DFT results

NiAuSn2 [P-3m1]; DFT-HSE06; lowest zone-center optical phonon frequency (negative if imaginary): 87.30 cm-1
orthorhombic Nb2WSi6 [C222, no. 21], using the V2WSi6 cell parameters; DFT-PBEsol; lowest zone-center optical phonon frequency (negative if imaginary): 151.2 cm-1